Calculated properties

Task: estimate the LAK on r2SCAN geometries result for an In atom (neighbours O at 2.09, 2.09, 2.11, 2.24, 2.30 and 2.51 Å; nearest metal Zn at 3.23 Å; 2.45 Å from the defect) at interstitial H (charge 0; as H on metal; nearest metals Zn at 1.7 Å, In at 2.5 Å, In at 2.7 Å, Zn at 2.9 Å and In at 3.1 Å) in amorphous phase of In-Ga-Zn-O with 4:1:1 cation stoichiometry (remark: a learned potential made the glass; the structure isn't a minimum in HSE06; this form is never the stable one in HSE06).
Answer: s-orbital spin population in the atom's PAW sphere -0.004 electrons, p-projected spin density integrated over the atomic PAW sphere -0.004 electrons and atomic d spin population ρ_d within the PAW radius 0.001 electrons